{"formula": "reactant complex of the gas-phase ligand exchange Cu(dmap)2 + Al(CH3)2Cl → Cu(dmap)Cl + Al(dmap)(CH3)2", "case": "doublet; dmap: 1-dimethylamino-2-propoxide", "xc": "ωB97X-D3(BJ)", "Al-O distance (bond that the reaction forms) [Å]": 1.84, "Al-O Mayer bond order (bond that the reaction forms)": 0.61}